We ran DFT-r2SCAN on the (001) surface of Pb₄SSe₂Te in C2/m (14.2 Å thick film) and found that its mean nearest-neighbour distance is 2.849 Å, its film thickness (nucleus to nucleus) is 14.30 Å and its minimum interatomic distance is 2.734 Å.